Computed values

With r2SCAN+D4, we obtain for BiO(IO3) (Pca21) a magnetization M of 0.00 Bohr magnetons per atom.

With HSE06+D3, we obtain for Li2CdSiSe4 (I-42m) a magnetization M of 0.00 Bohr magnetons per atom.

With DFT (r2SCAN), we obtain for CsRbLa2Th2Ti2O12 (P4mm) a magnetization M of 0.00 Bohr magnetons per atom.

Calculations on MgPdSe2 (P42/mmc) with DFT (r2SCAN) yield a magnetization M of 0.00 Bohr magnetons per atom.

Calculations on SrThSc2IrGeN (P4/nmm) with DFT (r2SCAN) yield a magnetization M of 0.00 Bohr magnetons per atom.

Calculations on BaMgSn (P4/nmm) with DFT (r2SCAN) yield a magnetization M of 0.00 Bohr magnetons per atom.

Calculations on ZnPd7BrF15 (P1) with r2SCAN0 (remark: the magnetic order is undecided) yield a magnetization M of 0.08 Bohr magnetons per atom.

With r2SCAN+U, we obtain for AlTi15O32 (Fmmm) a magnetization M of 0.00 Bohr magnetons per atom.

Calculations on AgMoO3 (F-43m) with DFT (r2SCAN) yield a magnetization M of 0.10 Bohr magnetons per atom.

With r2SCAN+rVV10, we obtain for Ca3Pb3Bi6Te16 (C2/m) a magnetization M of 0.00 Bohr magnetons per atom.

With DFT (r2SCAN), we obtain for PbGd15O24 (P1) (remark: the magnetic order is undecided) a magnetization M of 0.53 Bohr magnetons per atom.

Calculations on MnGe2 (I4/mcm) with DFT (r2SCAN) yield a magnetization M of 0.00 Bohr magnetons per atom.

With DFT (r2SCAN), we obtain for Co21Ge2B6 (Fm-3m) a magnetization M of 0.85 Bohr magnetons per atom. When Co21Ge2B6 (Fm-3m) is measured, the saturation moment per atom is 0.406 μB (tau (Cr23C6 type), per Co atom, extrapolated to 0 K and infinite field).

With DFT (r2SCAN), we obtain for Au2Ti5N4 (R-3m) a magnetization M of 0.00 Bohr magnetons per atom.

With DFT (r2SCAN), we obtain for SmNiGa4 (Cmcm) (remark: 4f moments left out) a magnetization M of 0.00 Bohr magnetons per atom.

With DFT (r2SCAN), we obtain for barium platinate (BaPtO3) (Pm-3m) a magnetization M of 0.00 Bohr magnetons per atom.

Calculations on Cs4NaSnWO3F9 (R3m) with DFT (r2SCAN) yield a magnetization M of 0.00 Bohr magnetons per atom.

Calculations on LuOs2B2 (Fddd) with DFT (r2SCAN) yield a magnetization M of 0.00 Bohr magnetons per atom.

Calculations on alpha-gallium(III) oxide (R-3c) with hybrid DFT (HSE06) yield a magnetization M of 0.00 Bohr magnetons per atom.

Calculations on nickel(II) nitrate (Ni(NO3)2) (P21/c) with r2SCAN+U yield a magnetization M of 0.00 Bohr magnetons per atom.

Calculations on PdHfTi2S6 (Cm) with DFT (r2SCAN) yield a magnetization M of 0.00 Bohr magnetons per atom.

With DFT (r2SCAN), we obtain for MgTi2N2 (P4/nmm) a magnetization M of 0.00 Bohr magnetons per atom.

Calculations on Ba2NiTiO6 (P-3m1) with r2SCAN+U yield a magnetization M of 0.00 Bohr magnetons per atom.

Calculations on B2 rhodium aluminide (Pm-3m) with DFT (r2SCAN) yield a magnetization M of 0.00 Bohr magnetons per atom.

With DFT (r2SCAN), we obtain for HgMo7Si14N28 (P-6m2) a magnetization M of 0.00 Bohr magnetons per atom.

Calculations on Cs2(SH)(SeH) (P42/m) with r2SCAN+rVV10 yield a magnetization M of 0.00 Bohr magnetons per atom.

With DFT (r2SCAN), we obtain for Na2AuB5O9 (P212121) a magnetization M of 0.00 Bohr magnetons per atom.

With r2SCAN+rVV10, we obtain for LuCoScSbI2 (R3m) a magnetization M of 0.00 Bohr magnetons per atom.

With DFT (r2SCAN), we obtain for Cd4Te3Se (I-42m) a magnetization M of 0.00 Bohr magnetons per atom.

With r2SCAN+rVV10, we obtain for HgCd6Te7 (R3) a magnetization M of 0.00 Bohr magnetons per atom.

With DFT (r2SCAN), we obtain for Ba3GeI2 (C2/m) a magnetization M of 0.00 Bohr magnetons per atom.

Calculations on MgCdAs4 (P2221) with DFT (r2SCAN) yield a magnetization M of 0.00 Bohr magnetons per atom.